{"compound": "LiRhS2", "space_group": "No. 164", "method": "GGA-PBEsol", "lowest zone-centre optic mode frequency (negative when imaginary) [cm-1]": 186.5}